Calculated properties

diamond (carbon), Zn_C, charge -1, spin 1/2, about C3v symmetry, nucleus: Zn with 4 C at 1.78 to 1.85 Å, part of the defect, 1.85 Å from the atom with the most spin; PBEsol on HSE06 geometries (remark: a mean over unlike nuclei or directions; the isotropic part lacks core polarization); a_iso(⁶⁷Zn) -2.52 MHz; b(⁶⁷Zn) (hyperfine convention A∥ = a + 2b) 26.0 MHz
InGaZnO4 (IGZO) (space group P2/m, no. 10), nearest-neighbor F_i–Li_Zn pair, Ga and Zn ordered in rows, charge -1, spin 1/2, about C1 symmetry, nucleus: Zn with 5 O at 1.97 to 2.12 Å, 2.12 Å from the atom with the most spin; HSE06 hybrid DFT (remark: the isotropic part lacks core polarization); a_iso(⁶⁷Zn) -20.1 MHz; b(⁶⁷Zn) (hyperfine convention A∥ = a + 2b) 1.14 MHz
rutile SnO2 (space group P42/mnm), Nb on Sn's site next to Zn on Sn's site, charge +1, spin 1, about C1 symmetry, nucleus: Zn with 4 O at 1.93 to 2.22 Å, part of the defect, 2.32 Å from the atom with the most spin; DD-PBE0 on HSE06 geometries (remark: the isotropic part lacks core polarization); a_iso(⁶⁷Zn) -6.86 MHz; b(⁶⁷Zn) (hyperfine convention A∥ = a + 2b) 0.36 MHz
sapphire (alumina), nearest-neighbor Zn_Al–C_Al pair, charge +3, spin 3/2, about C3 symmetry, nucleus: Zn with 3 O at 1.88 Å, part of the defect, 5.19 Å from the atom with the most spin; PBEsol on HSE06 geometries (remark: a state with opposed spins is lower; the ground state is unsure; the isotropic part lacks core polarization); a_iso(⁶⁷Zn) 0.15 MHz; b(⁶⁷Zn) (hyperfine convention A∥ = a + 2b) 0.02 MHz
wurtzite zinc oxide (space group P63mc, no. 186), nearest-neighbor V_Zn–Li_Zn pair, charge -1, spin 1, about C1 symmetry, nucleus: Zn with 4 O at 1.93 to 2.01 Å, 3.97 Å from the atom with the most spin; HSE06 hybrid DFT (remark: the isotropic part lacks core polarization); a_iso(⁶⁷Zn) -8.94 MHz; b(⁶⁷Zn) (hyperfine convention A∥ = a + 2b) 1.06 MHz
c-silicon, nearest-neighbor Zn_Si–S_Si pair, charge +1, spin 1/2, about Cs symmetry, nucleus: Zn with 3 Si at 2.34 to 2.41 Å and 1 S at 2.59 Å, part of the defect, 2.41 Å from the atom with the most spin; DD-PBE0 on HSE06 geometries (remark: probably depends on the cell's size; the isotropic part lacks core polarization); a_iso(⁶⁷Zn) -14.5 MHz; b(⁶⁷Zn) (hyperfine convention A∥ = a + 2b) 8.24 MHz